First-principles data

Crystal  Case  Theory  Remark  Ga 2p3/2 CLS relative to the substrate component [eV]
hydroxylated β-Ga2O3(010), with 5.8 terminal OH and 5.8 bridging OH per nm²  surface Ga atom (bonded to 5 O; 1.6 Å below the adsorbate-free surface's top heavy atom) beside the adsorbed product of the step O-H* + Si2Cl6 → O-Si(SiCl3)Cl2* + HCl (SiCl3 = trichlorosilyl), coverage 0.73 per nm²  HSE06 ΔSCF on r2SCAN+rVV10 geometries  its lab check passed, but had no case like this; the product may have lower forms  0.33